Simulation summary

Y2GeSb (Cmcm) by r2SCAN+rVV10 -> L* 71, redness (a*) -1, CIELAB b* -3, CIELAB chroma 3
La4Rh3Pt (Pmm2) by r²SCAN -> L* 80, redness (a*) -2, CIELAB b* 2, CIELAB chroma 3
intermetallic Ca5MgGa6 (Immm) by r²SCAN -> L* 84, redness (a*) 5, CIELAB b* 5, CIELAB chroma 7
YNi2RuB (P4/mmm) by r²SCAN -> L* 80, redness (a*) 0.00, CIELAB b* 4, CIELAB chroma 4